DFT results

Compound	System	Functional	Remark	Solution energy (taking up wurtzite BeO and giving off monoclinic HfO2) [eV per Be]	Change on doping in the vacuum-level step (face near the dopants minus far face) [eV]
unsupported 6-cation-layer HfO<sub>2</sub> (-111) slab cleaved from the monoclinic P21/c phase	bare slab, 1 Be_Hf + 1 V_O per 44 Å² cell, Be in the 2nd cation layer	LDA on r²SCAN+rVV10 geometries	not checked against measurements	3.008	-0.03